First-principles data

Within r²SCAN, NbIrGa intermetallic (P-6m2) is found to have a Re ε_r at 633 nm wavelength of 22 and an ε_2 at 633 nm of 21. Within r²SCAN, Co5Ni4Pt4 (I4/m) is found to have an average Bader volume of Co of 10.1 Å^3, an average Bader volume of Ni of 10.6 Å^3 and an average Bader volume of Pt of 16.8 Å^3.